Zn2LiO3 (space group No. 15) by MACE-MPA-0 (machine-learned potential) => volume 10 Å³ per atom
ordered Ta0.4Nb0.6As (space group No. 12), at 9 GPa by PBEsol => computed band gap 0.0 eV
Ni2NH (space group No. 115) by BLYP => mean Fermi velocity 1.666 10⁵ m/s
anatase TiO2, +2.4% biaxial strain in the (001) plane, other dimensions held by Buckingham (force field) => energy relative to the unstrained cell 19.54 meV/atom, mean in-plane stress, positive in tension 10.66 GPa
Fe (space group I4/mmm), -3% biaxial strain in the (100) plane, other dimensions held by PBE => computed band gap 0.0 eV [measured: unstrained Fe (Im-3m): band gap 0 eV (a metal, no gap)]
VMnO3 (space group No. 148), at 6 GPa by r2SCAN => net moment 0.8 μB per atom
PtCoHfSi2 (space group No. 67) by r2SCAN => volume 15 Å³ per atom
Ta2MoCd (space group Fm-3m) by LDA => volume 17 Å³ per atom